{"compound": "TaCoSe5", "space_group": "Cmcm", "system": "on the lattice of TaCoTe5", "method": "r²SCAN", "remark": "doubtful: the cells may be in different spin or electronic states, so their differences needn't come from the stated change", "average DOS within approximately ±0.4 eV of the Fermi level [states/eV per atom]": 0.284}
{"compound": "Rb2Ag2ZrSe4", "space_group": "C222", "method": "r²SCAN", "formation energy [eV per atom]": -1.15}
{"compound": "ZnTaVO6", "space_group": "Cm", "method": "HSE", "computed lowest direct bandgap [eV]": 3.969}
{"compound": "Ge2TeS3", "space_group": "C2", "method": "TASK", "electron effective mass [m_0]": 1.00}
{"compound": "C8H4N2Se2", "space_group": "P21/c", "method": "r2SCAN+D3(BJ)", "cell volume per atom [Å3/atom]": 12.3}
{"compound": "ZrNi2As2", "space_group": "I4/mmm", "method": "PET-OMat-S (machine-learned potential)", "formation energy [eV per atom]": -0.53}
{"compound": "Ga3BP4", "space_group": "P-4m2", "system": "Pmm2 order", "method": "PET-OMAD-S (machine-learned potential)", "cell volume per atom [Å3/atom]": 17.7}
{"compound": "Co3Ni", "space_group": "R-3m", "system": "+3% biaxial strain in the (0001) plane", "method": "GGA-PBEsol", "strain along the (0001) plane normal [%]": -1.667}
{"compound": "Cu2CdSiTe4", "space_group": "Ama2", "method": "LDA", "remark": "doubtful: it includes the strain energy of another functional's geometry", "relative energy E_rel (reference: I-42m ordering) [meV per atom]": 30.89}
{"compound": "C18H12N4", "space_group": "P-1", "system": "+3% biaxial strain in the (001) plane, other dimensions held", "method": "HSE06+D3", "computed lowest direct bandgap [eV]": 2.452}
{"compound": "α-CV2", "method": "r2SCAN-L", "reflectance R at λ = 589 nm [%]": 57.39, "index of refraction at 589 nm": 3.607, "extinction coefficient k at 589 nm": 3.555, "index of refraction at 193 nm": 1.538, "extinction coefficient k at 193 nm": 2.990}
{"compound": "Cu4NiSi2S7", "space_group": "C2", "system": "at 1.5 GPa", "method": "r²SCAN", "average DOS within approximately ±0.4 eV of the Fermi level [states/eV per atom]": 0.321, "spin polarization near the Fermi level [%]": -19.23, "highest spin moment of any atom [μB]": 1.193}
{"compound": "HgZnSeTe", "space_group": "Pmn21", "system": "-0.5% uniaxial strain along [100]", "method": "HSE", "computed band gap [eV]": 0.48}
{"compound": "MnPt4Ni4", "space_group": "I4/mmm", "method": "GGA-PBEsol", "density ρ [g/cm³]": 15.36, "⟨d_NN⟩ [Å]": 2.572, "lattice parameter a [Å]": 7.941, "c-axis lattice parameter [Å]": 3.669, "Mn-site bond length averaged over the 12 nearest neighbours [Å]": 2.649}
{"compound": "CrRu2ZnN", "space_group": "P4/mmm", "method": "SevenNet-0 (machine-learned potential)", "elastic stiffness coefficient c44 [GPa]": 26.25, "Poisson's ratio (Voigt–Reuss–Hill average)": 0.438, "polycrystalline longitudinal elastic wave velocity v_l [km/s]": 6.253, "aggregate shear-wave velocity V_S [km/s]": 2.082, "θ_D from the mean sound velocity [K]": 302.5}
{"compound": "Cs2MgH4", "space_group": "I4/mmm", "method": "GGA-PBEsol", "incompressibility [GPa]": 17}